According to PBE, HoS2 in P2_1/c has a density ρ of 6.37 g/cm³ and a decomposition energy (negative if stable) of 28 meV per atom. At the PBE level, cubic perovskite europium titanate shows a density ρ of 6.80 g/cm³, a decomposition energy (negative if stable) of 23 meV per atom, an E_coh per atom of 6.45 eV/atom and a density of states at the Fermi level of 0.54 per eV per atom. Experiment gives it a density of 6.952 g/cm³ (perovskite type, X-ray cell volume). At the r2SCAN+U level, FeRu(PO4)2 in C2/m shows a density ρ of 4.24 g/cm³ and a decomposition energy (negative if stable) of 19 meV per atom. At the r2SCAN level, CrVO3(AsO4) in P1 shows a density ρ of 3.93 g/cm³, a decomposition energy (negative if stable) of 53 meV per atom and an E_coh per atom of 5.00 eV/atom. According to r2SCAN, GdYSc4Al4 in P-421m has a density ρ of 3.90 g/cm³, a decomposition energy (negative if stable) of 35 meV per atom, an E_coh per atom of 4.24 eV/atom and a density of states at the Fermi level of 0.58 per eV per atom. At the r2SCAN level, NiFe2VO6 in P2_1 shows a density ρ of 5.35 g/cm³, a decomposition energy (negative if stable) of 59 meV per atom and an E_coh per atom of 5.41 eV/atom. At the PBE level, LuCuSn in F-43m shows a density ρ of 9.07 g/cm³, an E_coh per atom of 4.16 eV/atom and a density of states at the Fermi level of 0.16 per eV per atom. At the r2SCAN level, NaY3Zr2C4 in R-3m shows a density ρ of 4.55 g/cm³, a decomposition energy (negative if stable) of 85 meV per atom, an E_coh per atom of 6.06 eV/atom and a density of states at the Fermi level of 0.31 per eV per atom.